| Compound | Space group | Method | Atomic volume [Å3/atom] |
|---|---|---|---|
| BaPbS₂ | #6 | optB88-vdW | 32 |